Simulation summary

With r²SCAN on HSE06 geometries, we obtain for the Sc_{Hf}–Sc_{Hf} center in ordered Hf₀.₅Zr₀.₅O₂ (Pc) (polar orthorhombic phase, Hf and Zr in alternate (001) planes, charge -1, spin 1/2, about C1 symmetry, nucleus: Zr with 7 O at 2.04 to 2.25 Å, 2.25 Å from the atom with the most spin) (remark: this charge is never the stable one; the isotropic part is numerically unsure by about 3 MHz; the isotropic part lacks core polarization; in a test radical the isotropic part was over 25% off the all-electron value) an isotropic hyperfine parameter a for zirconium-91 of 7.94 MHz.

Calculations on Si on Hf's site next to W on Hf's site in monoclinic HfO2 (P21/c) (net spin 2 μB at charge 0 and 1 μB at charge -1, in a metastable form at charge -1) with HISS (remark: the host also self-traps holes; such values missed their lab check) yield an emission linewidth at 0 K for hole capture by the -1 charge state of 0.50 eV.

With r²SCAN+rVV10//rev-vdW-DF2, we obtain for RhCp adsorbed on Si-terminated MnP-type RhSi(011) (axes b < a < c) precovered with 15.2 Si per nm² (periodic surface cell of 1.58 square nanometres) (remark: the same calculation in rev-vdW-DF2 missed its lab check on clean surfaces) a formation energy with Rh(s), CH₄(g) and H₂(g) as reference states of 4.87 eV and an adsorption energy relative to that on the clean surface (positive = destabilized) of -0.09 eV.

With r²SCAN+rVV10, we obtain for the band of the symmetric Hf-N stretch of N bonded to two C and Hf (mixed with the rock of CH3 bonded to N; symmetric N-C stretch of CH3 bonded to N; one mode per cell) at the reacting site after the step O-H* + Hf(NMe2)4 → O-Hf(NMe2)3* + HNMe2 on Si₀.₅Ge₀.₅(100) with OH at each dimer's Si site and H at its Ge site, arranged on alternate sides of the dimer row (slab model with a cell area of 1.2 nm²) (remark: one random arrangement of the alloy; the product may have lower forms) an average length of the stretching bonds of 2.017 Å, a bond-projected interatomic force constant in Cartesian coordinates of 19.5 eV/Å² and a portion of the band attributable to the stated motion of 50 %.